Calculations on a P dopant on a S site (PS) in SrS3 [No. 113] (2c site at fractional coordinates (0, 0.5, 0.19), growth optimized for forming this defect) with r2SCAN with HSE06 band edges (remark: further charges may be stable) yield a formation energy with Fermi level in mid gap of 1.84 eV.